Computed values

amorphous In-Zn mixed oxide with a molar In-to-Zn ratio of 1:5, In atom (bonded to 6 O; 3.77 Å from the defect) at interstitial H (charge -1; as H on metal; nearest metals Zn at 1.7 Å, Zn at 1.7 Å, Zn at 1.7 Å, Zn at 3.3 Å and Zn at 3.4 Å) by LAK on r2SCAN geometries (remark: such values missed their lab check, which had only other elements; a learned potential made the glass; usually not the lowest form at this charge) → quadrupole coupling C_Q of ¹¹⁵In 175 MHz
reaction Al(hfac)* → Al* + hfac* on Al-terminated θ-CuAl2(001) precovered with 8.2 F per nm², 1.83 nm² cell, hfac: hexafluoroacetylacetonate by harmonic transition-state theory on rev-vdW-DF2 (remark: this method missed its lab check on clean surfaces' barriers; the surface itself rearranges; the barrier may be too high, as the path starts above the reactants' lowest state; the layer rearranges into a higher form than its reference, and a lower one may exist; may include a further rebuilding of the surface) → log10 of the forward rate constant in s⁻¹ (200 °C) -1.9, log10 of the forward rate constant in s⁻¹ (300 °C) 0.6, log10 of the forward rate constant in s⁻¹ (400 °C) 2.3
OH-terminated α-cristobalite SiO2(101) bearing 4.9 single Si–OH groups per square nanometer, O atom (in C9H17N2O3Ti; bonded to 2 O) of the adsorbed product of the step O-Ti(C5H5)(NMe2)2* + O3 → O-Ti(NMe2)2(C5H5O3)* (earlier: TiCp(NMe2)3 binds at O-H and loses NMe2 as HNMe2), adsorption density 0.61 nm⁻² by r2SCAN+rVV10 (remark: the product may have lower forms) → shortest bond length O-O 1.44 Å, longest bond length O-O 1.45 Å, height above the adsorbate-free surface's top heavy atom 2.9 Å
reaction Cu(CH3CH(CH3)NC(CH2)NCH(CH3)CH3)* → Cu* + CH3CH(CH3)NC(CH2)NCH(CH3)CH3* on Al/Cu-terminated η2-CuAl(001) (axes b < c < a) by rev-vdW-DF2 (remark: this method missed its lab check) → activation barrier from the adsorbed reactant 0.97 eV
gaseous ClF, name: chlorine monofluoride by binary-encounter-Bethe (BEB) theory on G0W0 levels//ωB97X-D3(BJ) (remark: not checked against measurements) → total electron-impact ionization cross section at 200 eV 3.63 Å², total electron-impact ionization cross section at 500 eV 2.25 Å², total electron-impact ionization cross section at 1000 eV 1.39 Å²
RhSi (space group Pnma), dissolved Mo, element-rich limits at μi = μi(pure element) or where a vacancy formation energy reaches zero, other compounds neglected by PBEsol on r2SCAN geometries (remark: not checked against measurements) → equilibrium activation energy of diffusion as an interstitial, from its most stable site (Rh-rich) 3.29 eV, equilibrium activation energy of diffusion as an interstitial, from its most stable site (Si-rich) 5.06 eV
rutile GeO2 (space group P42/mnm), germanium-site platinum by HSE06 hybrid DFT → highest stable charge 1 e, lowest stable charge 0.00 e
zinc-blende AlAs, interstitial carbon, in the lowest-lying minimum on its diffusion path by DFT (PBEsol) (remark: a rival form or path lies close; not checked against measurements) → lowest principal value of the elastic dipole (positive if it expands the crystal) (charge -2, Fermi level at the valence band top) -7.4 eV, middle principal value of the elastic dipole (positive if it expands the crystal) (charge -2, Fermi level at the valence band top) -4.8 eV, highest principal value of the elastic dipole (positive if it expands the crystal) (charge -2, Fermi level at the valence band top) 12.8 eV
F-covered ZrN(100) at a coverage of 2.4 F atoms/nm², starting from the clean surface, 0.84 nm² supercell by rev-vdW-DF2//r2SCAN+rVV10 → work function 4.11 eV, change in work function from the unmodified surface 1.39 eV
N on C's site with added H near the interface of nitrided SiO2 on the polar faces of 4H-SiC, 1.4 Å into the 4H-SiC from interface 1, the Si face, (0001), of 4H-SiC against nitrided SiO2 by HSE06 hybrid DFT (remark: one site in one model; one charge is only metastable; this method missed its lab check) → transition level above valence band of 4H-SiC (0/-1) 3.18 eV, transition level above valence band of 4H-SiC (-1/-2) 3.67 eV
4H-SiC, silicon-site ruthenium, 4H polytype, charge +1, spin 1/2, on the hexagonal site of Si, about C1 symmetry, nucleus: Si with 4 C at 1.88 to 1.90 Å, 3.12 Å from the atom with the most spin by HSE06 hybrid DFT (remark: sensitive to the k-mesh) → net spin on the atom (in its Voronoi cell) 0.014 electrons, net s spin on the atom (in its PAW sphere) 0.001 electrons, net p spin on the atom (in its PAW sphere) 0.010 electrons, net d spin on the atom (in its PAW sphere) 0.002 electrons
zinc-blende InP (space group F-43m), indium-site ruthenium, μ_tot(q = +1) = 0 μB, μ_tot(q = 0) = 1 μB by HISS (remark: such values missed their lab check) → emission width at 0 K (electron capture at charge +1) 0.16 eV, emission width at 0 K (hole capture at charge 0) 0.16 eV
sinoite (Si2N2O), silicon-site phosphorus, spin magnetic moments of 1 and 0 μB in charge states -2 and -3, respectively, metastable in charge state -2 by HSE06 + one-dimensional multiphonon theory (remark: it has rearranged away from the named sites; one charge is never the lowest (negative U); other routes probably dominate; the repulsion is overstated; such values missed their lab check badly, and real capture can be far faster) → direct multiphonon capture cross-section at 300 K (electron capture at charge -2) 6.5e-23 cm², direct multiphonon capture cross-section at 150 K (electron capture at charge -2) 1.1e-24 cm², direct multiphonon capture cross-section at 450 K (electron capture at charge -2) 4.1e-22 cm², direct multiphonon capture coefficient at 300 K (electron capture at charge -2) 1.1e-15 cm³/s, activation energy of the capture cross-section near 300 K (electron capture at charge -2) 0.13 eV
hydroxylated monoclinic HfO2(-111), with 2.3 terminal OH and 2.3 bridging OH per nm², band of the O-H stretch of hydrogen-bonded OH bonded to two Hf (one mode per cell) at the reacting site before the step O-H* + O-Hf(OH)3* → (O)2Hf(OH)2* + H2O (earlier: HfCl4 binds at O-H and loses Cl as HCl, then H2O replaces the grafted group's Cl with OH, releasing HCl (three times)), 1.3 nm² cell by r2SCAN+rVV10 (remark: such values missed their lab check in r2SCAN+rVV10; rough for a hydrogen-bonded group) → anharmonic wavenumber (Morse estimate) 2738 cm-1
6-layer stack of BN in Ab Bc Ab Ca Bc Ca stacking, stacking listed bottom to top, anions in uppercase by r2SCAN+rVV10 (remark: not checked against measurements) → share of the valence band maximum on layer 6 from the bottom 14 %, conduction band minimum relative to the vacuum above (at M) -1.354 eV, share of the conduction band minimum on layer 1 from the bottom 6 %, share of the conduction band minimum on layer 2 from the bottom 43 %, share of the conduction band minimum on layer 3 from the bottom 31 %, share of the conduction band minimum on layer 4 from the bottom 16 %
an α-In2Se3-type monolayer of In2S2Se (S-In-S-In-Se from the bottom), the polar form is the one with its fourfold metal below, in the reversed form with its fourfold metal above, on the polar form's lattice by DFT (PBEsol) (remark: not checked against measurements) → valence band maximum relative to the vacuum above -5.447 eV, conduction band minimum relative to the vacuum above -4.019 eV